{"formula": "HgZn3Te4", "sg": "Pmm2", "xc": "optB88-vdW", "orientationally averaged effective hole mass (harmonic average) [m₀]": 0.115}